Simulation summary

- BiSb3Te5Se, 2D sheet: revPBE (remark: doubtful: it includes the strain energy of another functional's geometry) ΔE_mix vs. isostructural 2D BiSb3Te6 and 2D BiSb3Se6 9.707 meV/atom